DFT results

Compound & Space group & System & Theory & Remark & Result \\
\hline
Sr$_{3}$Ga$_{2}$As$_{4}$ & C2/m & point defect Cd$_{\mathrm{Ga}}$, 1 in 6 & r2SCAN & - & near-Fermi-level density of states (DOS, window half-width ≈ 0.4 eV) 0.231 states/eV per atom \\
Ta$_{2}$Ir$_{3}$Al$_{3}$ & P-4m2 & - & PBEsol & - & near-Fermi-level density of states (DOS, window half-width ≈ 0.4 eV) 0.643 states/eV per atom \\
RuSn$_{2}$ & I4/mcm & point defect Os$_{\mathrm{Ru}}$, 12.5% Os & LDA & - & near-Fermi-level density of states (DOS, window half-width ≈ 0.4 eV) 0.679 states/eV per atom \\
ordered Sn$_{0.5}$Si$_{2}$Ge$_{1.5}$C & Cm & - & HISS & - & near-Fermi-level density of states (DOS, window half-width ≈ 0.4 eV) 0.100 states/eV per atom \\
C15 TaV$_{2}$ & Fd-3m & point defect Ca$_{\mathrm{Ta}}$, 1 in 8 & r2SCAN & - & near-Fermi-level density of states (DOS, window half-width ≈ 0.4 eV) 1.292 states/eV per atom \\
YNi$_{4}$B & P6/mmm & point defect C$_{\mathrm{B}}$, 16.7% C & r2SCAN & - & near-Fermi-level density of states (DOS, window half-width ≈ 0.4 eV) 0.558 states/eV per atom \\
IrCoNiAl$_{3}$ & P3m1 & point defect Ru$_{\mathrm{Ni}}$, 1 in 6 & MS-B86bl & - & near-Fermi-level density of states (DOS, window half-width ≈ 0.4 eV) 0.296 states/eV per atom; spin polarisation near the Fermi level 29.36 %; largest local magnetic moment (spin contribution) 1.006 μ_B \\
ordered In$_{1.5}$Ga$_{1.5}$Se$_{4}$ & R-3m & - & r2SCAN & - & near-Fermi-level density of states (DOS, window half-width ≈ 0.4 eV) 0.266 states/eV per atom \\
Ca$_{5}$Pd$_{2}$Ge & Fmmm & - & PBEsol & - & near-Fermi-level density of states (DOS, window half-width ≈ 0.4 eV) 0.530 states/eV per atom \\
TaRuCoAl & F-43m & Ir substituting for Co, 1 in 8 & PBEsol & - & near-Fermi-level density of states (DOS, window half-width ≈ 0.4 eV) 0.532 states/eV per atom; spin polarisation near the Fermi level 41.20 %; net spin magnetic moment per cell 7.625 μ_B; largest local magnetic moment (spin contribution) 1.221 μ_B \\
Sn$_{3}$GeSi$_{2}$ & Cm & - & SG4 & - & near-Fermi-level density of states (DOS, window half-width ≈ 0.4 eV) 0.098 states/eV per atom \\
HfSnS$_{2}$Se$_{2}$ & P2/m & - & vdW-DF-C09 & - & near-Fermi-level density of states (DOS, window half-width ≈ 0.4 eV) 0.244 states/eV per atom \\
CaMg$_{5}$Y$_{4}$ & P4/mmm & neutral point defect v$_{\mathrm{Y}}$ (8-fold site), 40-atom cell & HSE06 & - & near-Fermi-level density of states (DOS, window half-width ≈ 0.4 eV) 0.783 states/eV per atom \\
LaAlPb2 & P-3m1 & - & r2SCAN & doubtful: this method may have relaxed the cell to another structure than the given one & near-Fermi-level density of states (DOS, window half-width ≈ 0.4 eV) 0.520 states/eV per atom \\
ScTiMn$_{4}$ & F-43m & point defect Zr$_{\mathrm{Sc}}$, 1 in 4 & PBEsol & - & near-Fermi-level density of states (DOS, window half-width ≈ 0.4 eV) 1.215 states/eV per atom; spin polarisation near the Fermi level 19.75 %; net spin magnetic moment per cell 6.951 μ_B; largest local magnetic moment (spin contribution) 0.522 μ_B \\
Mo2Ru3Si3Ge2 & P2/m & neutral Mo vacancy, 30-atom cell & HSE06 & - & near-Fermi-level density of states (DOS, window half-width ≈ 0.4 eV) 0.330 states/eV per atom \\
PtNi$_{3}$GeSi$_{3}$ & R3 & point defect Sb$_{\mathrm{Ge}}$, 1 in 4 & rev-vdW-DF2 & doubtful: the average over energy may be far from the value at the Fermi level itself, and can even change the other way & near-Fermi-level density of states (DOS, window half-width ≈ 0.4 eV) 0.332 states/eV per atom \\
Ca$_{2}$Pd$_{3}$AuGa$_{4}$ & C222 & point defect Zn$_{\mathrm{Ga}}$ (site 2 of 3), 1 in 12 & HSE06 & - & near-Fermi-level density of states (DOS, window half-width ≈ 0.4 eV) 0.400 states/eV per atom \\
RuNiSi & P3m1 & - & PBEsol & - & near-Fermi-level density of states (DOS, window half-width ≈ 0.4 eV) 0.600 states/eV per atom \\
Ti$_{7}$VSi$_{8}$ & Pmmm & point defect Hf$_{\mathrm{Ti}}$ (site 5 of 5), 7.14% Hf & PBEsol & - & near-Fermi-level density of states (DOS, window half-width ≈ 0.4 eV) 0.637 states/eV per atom \\
TaPd$_{2}$ & Immm & point defect As$_{\mathrm{Pd}}$, 1 in 18 & optB88-vdW & - & near-Fermi-level density of states (DOS, window half-width ≈ 0.4 eV) 0.551 states/eV per atom \\
PdAu6Sn & P-6m2 & Pb substituting for Sn, 1 in 6 & PBEsol & - & near-Fermi-level density of states (DOS, window half-width ≈ 0.4 eV) 0.330 states/eV per atom \\
Co$_{6}$BSi$_{2}$ & P-62m & neutral point defect v$_{\mathrm{Si}}$, 27-atom cell & r²SCAN+rVV10 & - & near-Fermi-level density of states (DOS, window half-width ≈ 0.4 eV) 0.745 states/eV per atom; spin polarisation near the Fermi level -59.24 %; net spin magnetic moment per cell 23.43 μ_B; largest local magnetic moment (spin contribution) 1.582 μ_B \\
Ni$_{9}$ZnSi$_{2}$ & P4/mmm & neutral point defect Ni$_{\mathrm{Si}}$, 48-atom cell & r²SCAN+rVV10 & - & near-Fermi-level density of states (DOS, window half-width ≈ 0.4 eV) 0.699 states/eV per atom; spin polarisation near the Fermi level -49.74 %; net spin magnetic moment per cell 12.06 μ_B; largest local magnetic moment (spin contribution) 0.953 μ_B \\
Zr6PtPd & Pm-3 & - & r2SCAN & - & near-Fermi-level density of states (DOS, window half-width ≈ 0.4 eV) 1.058 states/eV per atom \\
La$_{4}$Ni$_{3}$O$_{8}$ & I4/mmm & vanadium substitutional on nickel (site 1 of 2), 1 in 6 & r2SCAN & - & near-Fermi-level density of states (DOS, window half-width ≈ 0.4 eV) 0.151 states/eV per atom; spin polarisation near the Fermi level 51.56 %; net spin magnetic moment per cell 7 μ_B \\
Ti$_{4}$Co$_{7}$Ge$_{6}$ & Im-3m & - & r²SCAN+rVV10 & - & near-Fermi-level density of states (DOS, window half-width ≈ 0.4 eV) 0.737 states/eV per atom \\
VB$_{3}$ & R-3m & neutral point defect B$_{\mathrm{i}}$, 32-atom cell & HISS & - & near-Fermi-level density of states (DOS, window half-width ≈ 0.4 eV) 0.156 states/eV per atom \\
Ca$_{2}$Pd$_{3}$Si & R-3m & point defect Ge$_{\mathrm{Si}}$, 25% Ge & PBEsol & - & near-Fermi-level density of states (DOS, window half-width ≈ 0.4 eV) 0.370 states/eV per atom \\
Pr$_{3}$Tl & Pm-3m & - & v2-sregTM & - & near-Fermi-level density of states (DOS, window half-width ≈ 0.4 eV) 2.972 states/eV per atom; spin polarisation near the Fermi level 69.34 %; largest local magnetic moment (spin contribution) 2.242 μ_B \\
Cs$_{2}$AgPbCl$_{6}$ & I4/m & - & HSE06 & - & near-Fermi-level density of states (DOS, window half-width ≈ 0.4 eV) 0.147 states/eV per atom \\
Au2GeSb & R-3m & neutral Ge-on-Sb antisite, 28-atom cell & PBEsol & - & near-Fermi-level density of states (DOS, window half-width ≈ 0.4 eV) 0.454 states/eV per atom \\